Calculated properties

## C on Si's site near the interface of nitrided SiO2 on 4H-SiC(11-20), 3.7 Å into the 4H-SiC from interface 2, at a site bonded to 4 C
TASK results
remark: one site in one model; one charge is only metastable; the same calculation in HSE06 missed its lab check
+1/0 trap level above the valence band edge of 4H-SiC: -0.26 eV
-1/-2 trap level above the valence band edge of 4H-SiC: 3.12 eV